rev-vdW-DF2 run on reaction Rh(hfac)(CO)2(g) + 2 CH3CH2OH(g) → Rh(s) + 2 CH2CO(g) + 3/2 C2H2(g) + 4 CO(g) + 6 HF(g), hfac: hexafluoroacetylacetonate (remark: this method missed its lab check, putting depositions too far uphill) finished: ΔE_rxn (electronic) = 8.06 eV, reaction free energy at 200 °C with each gas at 1 bar = -0.56 eV, reaction free energy at 300 °C with each gas at 1 bar = -2.17 eV, reaction free energy at 400 °C with each gas at 1 bar = -3.77 eV
HSE06 (partly with r2SCAN force constants) + T-matrix and Boltzmann transport run on wurtzite BeO (P6₃mc), interstitial H atom, q = -1, defect density 1×10²⁰ cm⁻³, without phonon-carrier scattering, orientational average (remark: the same calculation in r2SCAN missed its lab check on dopants that give free carriers; the defect's scattering is probably a little low) finished: LTC at 300 K with a 20 nm boundary MFP = 44.9 W/(m K), LTC at 300 K with a 100 nm boundary MFP = 97.8 W/(m K), LTC at 300 K with a 1000 nm boundary MFP = 162 W/(m K)
r2SCAN+rVV10 run on H-terminated Si₀.₅Ge₀.₅(100)-(2×1) with one H per dimer atom, etch step (*Si)2(*SiH)Ge(OH) + H2O(g) → (*Si)(*SiH)Ge(OH)2 + *SiH (H2O breaking the Ge-Si back bond), reacting Ge: initial d(Ge-O) = 1.81 Å, d(Ge-Si) = 2.40, 2.42, 2.46 Å, 2.42 Å bond broken, 1.22 nm² supercell (remark: one random arrangement of the alloy) finished: dipole change Δμ per cell along the outward surface normal (TS minus starting surface) = 0.20 e Å, partial atomic charge (Hirshfeld) of the reacting Si in the transition structure = -0.08 e, partial atomic charge (Hirshfeld) of the reacting Ge in the transition structure = 0.29 e, partial atomic charge (Hirshfeld) of the reacting O in the transition structure = -0.19 e, partial atomic charge (Hirshfeld) of the reacting H in the transition structure = 0.04 e, dipole change Δμ per cell along the outward surface normal (adsorbed-product state minus starting surface) = 0.04 e Å
r2SCAN with semicore states run on amorphous 2:2:1 indium-gallium-zinc oxide, Ga atom (bonded to 5 O at 1.89 to 2.00 Å), quenched structure 4, no defects (remark: such values missed their lab check; a learned potential made the glass) finished: ⁷¹Ga quadrupole coupling C_Q (eQV_zz/h) = 23.5 MHz
scalar-relativistic MP2 run on an isolated pair of neutral Pd and Xe atoms, lowest electronic state found, classical scattering by the repulsive part of the potential, by centre-of-mass energy (remark: not checked against measurements) finished: diffusion cross section at 100 eV = 5.36 Å²
r2SCAN+rVV10 run on bare (10-10)-oriented GaN substrate, etch step CH3Cl(g) → CH3 (on 1 N) + Cl (on 1 Ga) (CH3Cl breaking its C-Cl bond), simulation cell of 0.99 nm² finished: chlorine–carbon separation in the transition state for the bond that breaks = 2.41 Å, ν_imag(TS) (lower bound) = 443 1/cm
DD-PBE0 on HSE06 geometries run on anatase TiO2 (I41/amd), Cu on Ti's site, charge -1, spin 1, about D2d symmetry, nucleus: O with 2 Ti at 1.88 to 1.94 Å and 1 Cu at 1.96 Å, 1.96 Å from the atom with the most spin, mean of 4 alike finished: a_iso(¹⁷O) = -33.4 MHz, ¹⁷O dipolar hyperfine coupling T (A∥ = a_iso + 2T) = -10.3 MHz, ¹⁷O NQCC = -3.52 MHz, Voronoi atomic spin population ρ = 0.121 electrons
RPBE//r2SCAN+rVV10 run on Al(111) with a terrace Cl coverage of 3.6 nm⁻², etch step *AlCl + *Cl → AlCl2(g) (the Al is an adatom, and takes Cl from the terrace), surface area of 1.10 nm² per cell (remark: not checked against measurements; another form of the site takes a further ligand with no barrier; other bonds change too; the open-shell product is less sure; the saddle may be that of another motion) finished: max_(i<j) (Ej − Ei) along the reaction path, including desorption = 1.44 eV
r2SCAN meta-GGA run on a-GaZnO (Ga:Zn = 1:1), O atom (bonded to 3 Ga; 2.33 Å from the defect) at interstitial H (charge +1; as a hydroxyl; nearest metals Ga at 2.4 Å, Ga at 2.4 Å, Ga at 2.9 Å, Ga at 3.1 Å and Ga at 3.7 Å) (remark: not checked against measurements; a learned potential made the glass; without the cell's charged background, about 0.2 eV higher per unit of positive charge; with the core hole its sign may differ) finished: initial-state O 1s core-level shift (CLS) from the mean O binding energy in the defect-free film = -0.34 eV, change in the atom's initial-state O 1s binding energy on introducing the defect = 0.10 eV
r2SCAN ΔSCF run on amorphous 10:1:1 indium-gallium-zinc oxide, Zn atom (neighbours O at 1.89, 1.96, 1.97 and 1.98 Å; nearest metal In at 2.91 Å), quenched structure 3, no defects (remark: not checked against measurements; a learned potential made the glass) finished: Zn 2p XPS binding energy shift vs. the mean over Zn atoms in the defect-free film = 0.01 eV
r2SCAN meta-GGA run on amorphous InGaZnO4 of low density (4.75 g/cm³), O atom (bonded to 1 Ga and 2 Zn; 3.80 Å from the defect) at interstitial H (charge -1; as H on metal; nearest metals Ga at 1.6 Å, In at 2.3 Å, Zn at 2.7 Å, Ga at 3.0 Å and Ga at 3.0 Å) (remark: such values missed their lab check; a learned potential made the glass; usually not the lowest form at this charge; includes a lasting rearrangement of the glass) finished: C_Q(¹⁷O) = 5.40 MHz, asymmetry parameter of the nuclear quadrupole interaction = 0.48
r2SCAN+rVV10 run on monoclinic (P21/c) ZrO2 with Sc on 3.12% of the cation sites and F on 1.56% of the anion sites, stress-free, one quasi-random Zr31ScO63F cell finished: lattice angle β = 99.2 degrees, cell volume normalised by the number of cation sites = 35.05 Å³
LC-ωPBE-D3(BJ)/SMD//B3LYP-D4 with no outer waters run on aqueous conversion of [ZrF(OH)2(H2O)4]⁺ (pentagonal bipyramidal, singlet) to [ZrF(OH)2(H2O)5]⁺ (dodecahedral, singlet), equation balanced using liquid H2O (remark: not checked against measurements) finished: standard free energy change ΔG° at 25 °C = 27.3 kJ/mol
scalar-relativistic LDA run on free pair of neutral vanadium and tellurium atoms, zero of energy at infinitely separated atoms, lowest electronic state obtained (remark: not checked against measurements) finished: E_int at R = 0.7 Å = 618.8 eV, E_int at R = 0.8 Å = 386.0 eV, E_int at R = 0.9 Å = 252.5 eV, E_int at R = 1 Å = 167.1 eV, E_int at R = 1.1 Å = 109.9 eV, E_int at R = 1.2 Å = 71.19 eV
PBEsol on r2SCAN+rVV10 geometries run on short-circuited capacitor of tetragonal P4mm BaTiO₃(001) with Rh-terminated RhAl(001) electrodes, tFE = 17 cation layers, TiO₂-terminated, RhAl (CsCl type) strained to the FE lattice, sharp interfaces, single domain (remark: the same calculation in HSE06 missed its lab check; the electrode is strained by up to 5.7%; carriers spilled into the film in r2SCAN+rVV10, so barriers and fields reflect a pinned band edge, not the interface) finished: EC − EF at the interface that the polarisation points away from = 0.17 eV, EC − EF at the interface that the polarisation points towards = -0.27 eV, p-type Schottky barrier with polarisation pointing away from the interface = 1.64 eV, p-type SBH (polarization into the interface) = 2.08 eV
rev-vdW-DF2 run on c-[C(CH)CCCHCH] adsorbed on NiSi₂(111) with Si termination finished: total net Bader charge summed over the adsorbate atoms = -2.69 e, adsorbate-induced work function change, one adsorbate per 1.15 nm² = -0.28 eV, highest harmonic wavenumber of the adsorbate = 3111 1/cm
rev-vdW-DF2 run on CH₃CH₂NHCH₃ adsorbed on the Ru(10-15) surface (remark: this method missed its lab check on binding energies) finished: harmonic-oscillator adsorption free energy at 10 Pa, 200 °C = -0.46 eV, harmonic-oscillator adsorption free energy at 10 Pa, 300 °C = -0.20 eV, harmonic-oscillator adsorption free energy at 10 Pa, 400 °C = 0.07 eV
r2SCAN+rVV10 run on clean (111) surface of copper, FC6H4NH2 adsorbed, A = 0.88 nm² per cell finished: nearest-neighbor distance from the molecule's N to surface Cu = 2.19 Å, total Bader charge of the adsorbed molecule = 0.04 e
LC-ωPBE-D3(BJ)/SMD//B3LYP-D4 with no outer waters run on reaction of [Hg(H₂O)₆]²⁺ with C₂H₈N₂ in water to give [Hg(C₂H₈N₂)(H₂O)₃]²⁺ and 3 H₂O, ligand, in any protonation state: ethylenediamine (remark: the same calculation in ωB97M-V/SMD missed its lab check; the method's mean absolute error on like measurements is 8.8 log units) finished: log K for binding at 25 °C = 20.1
r2SCAN+rVV10//rev-vdW-DF2 run on surface step Zn(C₂H₅)(acac)* → Zn(C₂H₅)* + acac* on the Ir(111) surface, acac: acetylacetonate (remark: this method puts whole depositions too far uphill) finished: reaction energy relative to isolated adsorbed species, without coadsorbate interactions = 0.41 eV
harmonic transition-state theory on RPBE//rev-vdW-DF2 run on *AlHBr → *AlH + *Br over W(110) finished: log10(k1/s⁻¹), forward step, T = 200 °C = 5.8, log10(k1/s⁻¹), forward step, T = 300 °C = 6.9, log10(k1/s⁻¹), forward step, T = 400 °C = 7.7, log10 of the backward rate constant in site⁻¹ s⁻¹ at 300 °C and unit coverages = 9.1
scalar-relativistic r2SCAN run on free pair of neutral lithium and molybdenum atoms, zero of energy at infinitely separated atoms, lowest electronic state obtained (remark: not checked against measurements) finished: E_int at R = 2.4 Å = -0.528 eV
r2SCAN ΔSCF on r2SCAN+rVV10 geometries run on hydroxylated monoclinic HfO2(-111), with 2.3 terminal OH and 2.3 bridging OH per nm², C atom (in C2H6HfN; bonded to 3 H and N; one of 2 alike) of the adsorbed product of the step O-H* + (O)2Hf(NMe2)2* → (O)3Hf(NMe2)* + HNMe2 (earlier: Hf(NMe2)4 binds at O-H and loses NMe2 as HNMe2, then the grafted group loses NMe2 as HNMe2 to another O-H), coverage 0.76 per nm² (remark: its lab check passed, but had no case like this; the product may have lower forms) finished: C 1s core-level binding energy (CLBE, from the surface's pre-adsorption vacuum level, aligned to one measured peak) = 290.45 eV
ωB97M-V//r2SCAN+rVV10 run on SiH(NMe2)3 adsorbed on α-quartz SiO2(0001) with 9.7 geminal silanols per nm², undissociated, 0.70 molecules/nm² (remark: the same calculation in r2SCAN+rVV10 missed its lab check) finished: E_slab+ads − E_slab − E_ads,free = -0.78 eV
r2SCAN meta-GGA run on NiAl(110)/TaN(111)/NiAl(110) sandwich with CsCl-type NiAl and 11 atomic planes of Ta-terminated rock-salt TaN, bottom/middle/top, surface cell ratio 8:11:8, ε_max = 2.4%, in-plane rotation of close-packed rows between adjacent crystals 8° (lower interface), 8° (upper interface) (remark: an idealized interface; a layer is distorted or partly rebuilt; a lower structure may exist) finished: interplanar spacing across the interface between TaN and the upper NiAl = 2.28 Å, nearest-neighbor N-Al distance (shortest) across the upper TaN/NiAl interface = 3.56 Å, nearest-neighbor N-Ni distance (shortest) across the upper TaN/NiAl interface = 3.44 Å, nearest-neighbor Ta-Al distance (shortest) across the upper TaN/NiAl interface = 2.64 Å, nearest-neighbor Ta-Ni distance (shortest) across the upper TaN/NiAl interface = 2.48 Å
transition-state theory on optB88-vdW//r2SCAN+rVV10 run on amorphous Al₂O₃ surface with an OH density of 7.2 nm⁻², reaction O-H* + WCl5 → O-WCl4* + HCl at a full inhibitor layer of acetic acid (bound by AcOH + OH* → C2H3O2* + H2O; 5.4 per nm²), 1.11 nm² supercell, gas pressure 10 Pa (remark: not checked against measurements; a surface atom is drawn up, over an unknown barrier; an unconfirmed saddle; one patch of a glass that a learned potential made; other bonds change too; the reference layer relaxed to a lower form; the slab has a lower form; with estimated vibrations) finished: log10 of the net turnover frequency in s⁻¹ at 250 °C, neglecting competing reactions = -15.1, log10 of the net turnover frequency in s⁻¹ at 400 °C, neglecting competing reactions = -11.9, log10 of the net turnover frequency in s⁻¹ at 550 °C, neglecting competing reactions = -9.8
transition-state theory on r2SCAN+rVV10 run on hydroxylated m-ZrO₂(-111) with 4.5 × 10¹⁴ bridging OH/cm², tricarbonyl(trimethylenemethane)ruthenium adsorbed on a full inhibitor layer of trimethoxy(propyl)silane (bound by Si(nPr)(OMe)3 + H* → SiC5H13O2* + CH4O; 2.3 per nm²), A = 1.33 nm² per cell (remark: not checked against measurements; with estimated vibrations) finished: log10(k_des/s⁻¹) for molecular desorption at 150 °C = 12.7
PBE0-D3(BJ)//ωB97X-D3(BJ) run on gas-phase dissociative ionization e⁻ + BH3(NMe3) → BH2(NMe3)⁺ + H + 2 e⁻ (remark: not checked against measurements) finished: 0 K thermochemical limit for the reaction = 9.41 eV
r2SCAN meta-GGA run on amorphous 2:1:2 indium-gallium-zinc oxide, In atom (with a share of the trapped electrons; neighbours O at 2.14, 2.15, 2.20 and 2.34 Å; nearest metal Ga at 2.69 Å; 1.87 Å from the defect) at an O vacancy holding one H (charge -1; as H on metal; the missing O was bonded to 1 In, 1 Ga and 2 Zn; nearest metals Ga at 1.5 Å, In at 1.9 Å, Zn at 2.2 Å, In at 3.0 Å and In at 3.6 Å) (remark: a learned potential made the glass; metals trap two of the electrons, and in HSE06 such forms are almost never as stable as charge +1) finished: change in s-orbital occupation in the atomic sphere relative to the same atom in the defect-free structure = 0.10
transition-state theory on r2SCAN+rVV10 run on germanium (100)-(2×1) surface, dimer dangling bonds each saturated by one H, reaction Ge-H* + HfCl4 → Ge-HfCl3* + HCl (ligand exchange on a hydrogen-ended surface), A = 1.28 nm² per surface cell (remark: not checked against measurements; the products lie above the transition state) finished: common logarithm of the barrier-crossing frequency per free site, in s⁻¹, from the gas at 1 Torr and 100 °C = -11.3, common logarithm of the barrier-crossing frequency per free site, in s⁻¹, from the gas at 1 Torr and 200 °C = -8.6, common logarithm of the barrier-crossing frequency per free site, in s⁻¹, from the gas at 1 Torr and 300 °C = -6.7, common logarithm of the barrier-crossing frequency per free site, in s⁻¹, from the gas at 1 Torr and 400 °C = -5.4, log k (base 10, s⁻¹) referenced to the adsorbed state, T = 100 °C = -6.4, log k (base 10, s⁻¹) referenced to the adsorbed state, T = 200 °C = -2.3
DFT (PBEsol) run on AlN(0001) slab with its topmost Al atoms present as 75% Al–OH and 25% Al–H₂O, band of the wag of OH2 bonded to Al (the higher in wavenumber of 2 such; 2 modes per cell), in-plane cell area of 1.0 nm² (remark: the slab has an unscreened polarization field) finished: intensity-weighted ⟨ν̃_harm⟩ = 1095 1/cm
transition-state theory with Eckart tunneling on ωB97M-V//ωB97X-D3(BJ) run on vapor-phase ligand metathesis of MoO₂Cl₂ with SiH₂Cl₂ giving MoH(O)₂Cl and SiHCl₃ (remark: not checked against measurements) finished: base-10 logarithm of the limiting high-pressure rate constant k∞ in cm³ molecule⁻¹ s⁻¹ at 100 °C = -29.8, base-10 logarithm of the limiting high-pressure rate constant k∞ in cm³ molecule⁻¹ s⁻¹ at 200 °C = -26.7, base-10 logarithm of the limiting high-pressure rate constant k∞ in cm³ molecule⁻¹ s⁻¹ at 300 °C = -24.7, base-10 logarithm of the limiting high-pressure rate constant k∞ in cm³ molecule⁻¹ s⁻¹ at 400 °C = -23.2